Simulation summary

- low-density non-crystalline InGaZnO4 (mass density 5.53 g/cm³), O atom (bonded to 1 In and 2 Ga at 1.87 to 2.11 Å), quenched structure 7, no defects: LAK on r2SCAN geometries (remark: such values missed their lab check; a learned potential made the glass) quadrupole coupling C_Q of ¹⁷O 5.57 MHz